Simulation summary

PBEsol+DMFT predicts that triclinic CrFeCo$_{4}$ (No. 2) has a largest lasting moment of a d shell in the paramagnet of 0.604 μB, a largest instantaneous moment of a d shell of 2.059 μB and a mass enhancement of the quasiparticles of 1.597.

r2SCAN gives orthorhombic HfTa$_{5}$W$_{6}$(0 0 1) surface (No. 71) (slab thickness = 20.5 Å) a surface energy of 3.08 J/m2.

PBEsol predicts that rhombohedral Nb$_{6}$Ru$_{7}$ (No. 166) has a volume of 15.6 Å³/atom.

TM gives trigonal Co$_{5}$Ag$_{2}$Cu (No. 156) (remark: doubtful: it includes the strain energy of another functional's geometry) a formation energy of 0.25 eV/atom.

HSE06 gives the (111) surface of Fe (Fm-3m) (9.8 Å film) (remark: doubtful) a net magnetic moment of 2.84 μB/atom.

LDA predicts that the neutral V$_{\mathrm{Ir}}$ defect in orthorhombic SrCa$_{2}$Ir (No. 63) (24-atom simulation cell) has a density of states within about 0.4 eV of the Fermi level of 0.569 states/eV per atom.

HSEsol predicts that hexagonal Mg$_{3}$Ir$_{2}$CuIn$_{3}$ (No. 189) (remark: doubtful) has a density of states within about 0.2 eV of the Fermi level of 0.367 states/eV per atom.

OFR2 predicts that hexagonal Ca$_{2}$Mg$_{6}$Y (No. 191) has a density of states within about 0.4 eV of the Fermi level of 0.820 states/eV per atom.

M05-2X predicts that Fe substituting for Co in HCoOCl (P63mc) (12.5% Fe) (remark: doubtful: the cells may be in different spin or electronic states, so their differences needn't come from the stated change) has a calculated widest gap near the Fermi level of 7.773 eV and a calculated gap between filled and empty levels of 7.773 eV.

OFR2 predicts that the Bi$_{\mathrm{Ge}}$ defect in tetragonal ThFe$_{2}$Ge$_{2}$ (No. 139) (1/10 substitution) has a density of states within about 0.4 eV of the Fermi level of 0.765 states/eV per atom.

r2SCAN predicts that hexagonal ScSe (No. 187) has a calculated band gap of 0.00 eV.

PBEsol gives the C$_{\mathrm{N}}$ defect (next to 4 Ti and 2 W) in tetragonal Ti$_{2}$W$_{2}$N$_{3}$ (No. 139) (1/15 substitution) a substitution energy of 1.42 eV.